Compound & Symmetry & Case & Functional & Remark & Result & lab value \\
\hline
orthorhombic O & Cmcm & - & PBE0 & - & computed smallest valence-to-conduction band gap at the same k-point 2.728 eV & - \\
tetragonal Al1 As1 B2 P2 & I$\bar{4}$m2 & -1% (001) biaxial strain & r²SCAN & - & computed smallest valence-to-conduction band gap at the same k-point 0.960 eV & - \\
tetragonal Li2 Mg1 Se4 Si1 & I$\bar{4}$2m & - & HSE06 & - & computed smallest valence-to-conduction band gap at the same k-point 3.460 eV & - \\
hexagonal Al1 Ga1 N3 Sc1 & P6$_{3}$mc & - & HSE06 & - & computed smallest valence-to-conduction band gap at the same k-point 4.187 eV & - \\
tetragonal In1 N4 Sc2 Y1 & I$\bar{4}$m2 & (001)-plane biaxial strain: -2.4%, cell clamped out of plane & HSE06 & - & computed smallest valence-to-conduction band gap at the same k-point 1.790 eV & - \\
orthorhombic F1 H2 Na3 & Immm & - & PBE0-1/3+SOC & - & computed smallest valence-to-conduction band gap at the same k-point 7.637 eV; G$_{H}$ 24.25 GPa; VRH Young's modulus 57.76 GPa; Poisson's ratio from the Hill-averaged bulk and shear moduli 0.191; longitudinal wave velocity of the polycrystalline aggregate 5.804 km s⁻¹; transverse wave speed c$_{T}$ in a polycrystalline solid 3.587 km s⁻¹ & - \\
Ga7AlS8 & P3m1 & -1% uniaxial strain along [11-20] & HSE06+D3(BJ) & - & computed smallest valence-to-conduction band gap at the same k-point 2.890 eV; elastic strain energy 0.769 meV atom⁻¹; axial stress under uniaxial loading (tensile positive) -1.190 GPa & - \\
rhombohedral Pb4 S1 Se4 Sn1 & R3m & - & revPBE0 & - & computed smallest valence-to-conduction band gap at the same k-point 1.231 eV & - \\
AuCd2AlSe4 & I-42m & on the lattice of AgCd2AlSe4 & PBEsol & doubtful: the gap is so narrow that the bands may be crossed or inverted & computed smallest valence-to-conduction band gap at the same k-point 0.130 eV & - \\
trigonal Ga2 In1 N4 Sc1 & P3m1 & - & HSE06 & - & computed smallest valence-to-conduction band gap at the same k-point 2.241 eV & - \\
chalcopyrite BeSiN$_{2}$ & I$\bar{4}$2d & -0.75% (100) biaxial strain & HSE06 & - & computed smallest valence-to-conduction band gap at the same k-point 4.822 eV & - \\
trigonal S1 Se1 Zr1 & P3m1 & - & HSE06+D3(BJ) & - & computed smallest valence-to-conduction band gap at the same k-point 1.519 eV & - \\
SiC & Imm2 & +1.5% biaxial strain in the (001) plane & SCAN0 & - & computed smallest valence-to-conduction band gap at the same k-point 3.355 eV & unstrained SiC (3C, F-43m): smallest direct gap = 6.0 eV (298 K) \\
monoclinic Al2 S3 & C2/m & -1% (001) biaxial strain & DD-RSH-CAM & - & computed smallest valence-to-conduction band gap at the same k-point 4.183 eV & unstrained Al2 S3 (P61): band gap = 4.1 eV \\
monoclinic P1 S1 & C2/c & - & r²SCAN & - & computed smallest valence-to-conduction band gap at the same k-point 2.516 eV & - \\
rhombohedral ordered MgSe$_{0.5}$Te$_{0.5}$ & R$\bar{3}$m & at p = 1 GPa & LDA & - & computed smallest valence-to-conduction band gap at the same k-point 1.288 eV & - \\
tetragonal F5 Na1 O1 Rb2 Zr1 & I4mm & - & HSE06 & - & computed smallest valence-to-conduction band gap at the same k-point 6.867 eV & - \\
rhombohedral Be1 S1 Te3 Zn3 & R3m & - & HISS & - & computed smallest valence-to-conduction band gap at the same k-point 1.975 eV; reciprocal of the direction-averaged inverse hole effective mass 0.285 m₀ & - \\
rhombohedral ordered Sn$_{0.375}$Si$_{0.625}$ & R3m & - & HISS+SOC & - & computed smallest valence-to-conduction band gap at the same k-point 0.668 eV & - \\
Li2AgAsS4 & I-42m & +4.5% biaxial strain in the (100) plane & HSE06 & - & computed smallest valence-to-conduction band gap at the same k-point 2.748 eV & - \\
cuprite Cu$_{2}$O & - & +2% (110) biaxial strain & PBE0 & - & computed smallest valence-to-conduction band gap at the same k-point 2.721 eV & unstrained Cu2O (Pn-3m): band gap = 2.2 eV (direct) \\
TlMgInI2Br4 & C2 & - & HSE06 & - & computed smallest valence-to-conduction band gap at the same k-point 3.076 eV & - \\
triclinic Au2 S3 Se1 Si1 Sr1 & P1 & - & HSE06 & - & computed smallest valence-to-conduction band gap at the same k-point 2.869 eV; reciprocal of the direction-averaged inverse hole effective mass 0.591 m₀; G$_{H}$ 8.72 GPa; VRH Young's modulus 22.99 GPa; Poisson's ratio from the Hill-averaged bulk and shear moduli 0.319; longitudinal wave velocity of the polycrystalline aggregate 2.432 km s⁻¹ & - \\
Mg3HgTe4 & P-43m & at 4 GPa & HSE06 & - & computed smallest valence-to-conduction band gap at the same k-point 2.139 eV & - \\
trigonal Ba3 O9 Pb1 Ta2 & P$\bar{3}$m1 & - & HSE06 & - & computed smallest valence-to-conduction band gap at the same k-point 3.924 eV & - \\
trigonal Al2 As2 Ga1 Sb1 & P3m1 & - & TASK & - & computed smallest valence-to-conduction band gap at the same k-point 0.763 eV & - \\
orthorhombic Se4 Sn1 Ti1 & P222$_{1}$ & - & HSE06 & - & computed smallest valence-to-conduction band gap at the same k-point 2.116 eV & - \\
rhombohedral Al2 In1 N4 Sc1 & R$\bar{3}$m & at p = 7.5 GPa & DD-RSH-CAM & - & computed smallest valence-to-conduction band gap at the same k-point 4.086 eV & - \\
orthorhombic Mg1 O5 Ti1 Zr1 & Cmc2$_{1}$ & - & HSE06 & - & computed smallest valence-to-conduction band gap at the same k-point 5.101 eV & - \\
tetragonal ordered Sc$_{0.5}$Al$_{0.5}$N & I4$_{1}$/amd & (110)-plane biaxial strain: -4.5%, cell clamped out of plane & HSE06 & - & computed smallest valence-to-conduction band gap at the same k-point 1.741 eV; elastic strain energy 89.44 meV atom⁻¹; average in-plane stress (tensile positive) -35.17 GPa & - \\
rhombohedral Ga1 In2 N4 Sc1 & R3m & cell parameters taken from Y$_{2}$ScGaN$_{4}$ & TPSS & - & computed smallest valence-to-conduction band gap at the same k-point 0.857 eV & - \\
triclinic Br1 Cl3 Cs1 O1 V1 & P1 & +2% (100) biaxial strain & AM05 & - & computed smallest valence-to-conduction band gap at the same k-point 0.950 eV & - \\